- α-quartz SiO2(0001) with a geminal silanol density of 9.7 nm⁻², etch step (*O)2Si(OH)2 + H3PO4(g) → (*O)Si(OH)2(OPO(OH)2) + *OH (H3PO4 breaking the Si-O back bond), lateral cell size: 1.44 nm²: transition-state theory on HSE06-D3(BJ)//r2SCAN+rVV10 (remark: r2SCAN+rVV10 missed its lab check on barriers) log10 of the elementary-step rate per free surface site in s⁻¹ from the gas at p = 1 Torr and T = 250 °C -10.4, log10 of the elementary-step rate per free surface site in s⁻¹ from the gas at p = 1 Torr and T = 600 °C -6.6, log₁₀[k(25 °C)/s⁻¹] for reaction from the adsorbed complex -21.7, log₁₀[k(250 °C)/s⁻¹] for reaction from the adsorbed complex -7.5, log₁₀[k(600 °C)/s⁻¹] for reaction from the adsorbed complex 0.0
- Si(100)-(2×1), with one H on each dimer atom, etch step (*Si)2(*SiH)SiF + HF(g) → (*Si)2SiF2 + *SiH2 (HF breaking the Si-Si dimer bond; doped with As; As in place of a subsurface Si, two bonds from the site), 1.18 nm² cell: transition-state theory on r2SCAN+rVV10 (remark: this method missed its lab check on barriers; a state is metallic, and so sensitive to the k-mesh; for very heavy doping, and the dopant's effect is uncertain by about 0.1 eV) log10 of the elementary-step rate per free surface site in s⁻¹ from the gas at p = 1 Torr and T = 25 °C -14.7, log10 of the elementary-step rate per free surface site in s⁻¹ from the gas at p = 1 Torr and T = 250 °C -7.0, log10 of the elementary-step rate per free surface site in s⁻¹ from the gas at p = 1 Torr and T = 600 °C -2.8, log₁₀[k(25 °C)/s⁻¹] for reaction from the adsorbed complex -11.3, log₁₀[k(250 °C)/s⁻¹] for reaction from the adsorbed complex -1.2, log₁₀[k(600 °C)/s⁻¹] for reaction from the adsorbed complex 4.2
- Cl-covered Si(001)-2×1, reaction AsH3(g) + Cl* → AsH2* + HCl(g) (exchange with a surface group; the two bonds swap partners) at a surface Ge atom next to Ge, 2.36 nm² simulation cell: transition-state theory on HSE06-D3(BJ)//r2SCAN+rVV10 (remark: not checked against measurements) common logarithm of the barrier-crossing frequency per free site, in s⁻¹, from the gas at 1 Torr and 400 °C -1.9, common logarithm of the barrier-crossing frequency per free site, in s⁻¹, from the gas at 1 Torr and 600 °C -0.9, common logarithm of the barrier-crossing frequency per free site, in s⁻¹, from the gas at 1 Torr and 800 °C -0.2, common logarithm of the barrier-crossing frequency per free site, in s⁻¹, from the gas at 1 Torr and 1000 °C 0.3, lg(k/s⁻¹), adsorbed state → TS, at 400 °C 5.6
- otherwise H-covered Ge(001)-2×1, reaction Si3H8(g) → SiH(SiH3)2* + H* (dissociative adsorption) at the two atoms of one dimer (bare Ge and bare Ge), 2.56 nm² cell: transition-state theory on HSE06-D3(BJ)//r2SCAN+rVV10 (remark: r2SCAN+rVV10 missed its lab check on barriers) common logarithm of the barrier-crossing frequency per free site, in s⁻¹, from the gas at 1 Torr and 300 °C 2.2, common logarithm of the barrier-crossing frequency per free site, in s⁻¹, from the gas at 1 Torr and 400 °C 2.0, common logarithm of the barrier-crossing frequency per free site, in s⁻¹, from the gas at 1 Torr and 500 °C 1.8, lg(k/s⁻¹), adsorbed state → TS, at 300 °C 7.3, lg(k/s⁻¹), adsorbed state → TS, at 400 °C 8.1, lg(k/s⁻¹), adsorbed state → TS, at 500 °C 8.7
- 4H-SiC(0001), with one OH on each top Si atom, reaction O-H* + HfCl4 → O-HfCl3* + HCl (first ligand exchange), 0.98 nm² simulation cell: transition-state theory on RPBE//r2SCAN+rVV10 (remark: r2SCAN+rVV10 missed its lab check on barriers; on the hexagonally stacked one of this polytype's two terraces) common logarithm of the barrier-crossing frequency per free site, in s⁻¹, from the gas at 1 Torr and 400 °C -8.1
- β-Si3N4(0001) with 6.0 NH2 and 6.0 NH per nm², reaction N-AlCl2* + NH3 → N-AlCl(NH2)* + HCl (co-reactant's ligand exchange; following N-H* + AlCl3 → N-AlCl2* + HCl; the grafted Al is bonded to one N and two NH2 of the surface), 1.50 nm² cell: transition-state theory on HSE06-D3(BJ)//r2SCAN+rVV10 (remark: r2SCAN+rVV10 missed its lab check on barriers; the products lie above the transition state) common logarithm of the barrier-crossing frequency per free site, in s⁻¹, from the gas at 1 Torr and 100 °C -3.3, common logarithm of the barrier-crossing frequency per free site, in s⁻¹, from the gas at 1 Torr and 200 °C -2.1, common logarithm of the barrier-crossing frequency per free site, in s⁻¹, from the gas at 1 Torr and 300 °C -1.2, common logarithm of the barrier-crossing frequency per free site, in s⁻¹, from the gas at 1 Torr and 400 °C -0.7, log₁₀ of the first-order rate constant for crossing the barrier from an intermediate, in s⁻¹, at 100 °C 1.9, log₁₀ of the first-order rate constant for crossing the barrier from an intermediate, in s⁻¹, at 200 °C 4.2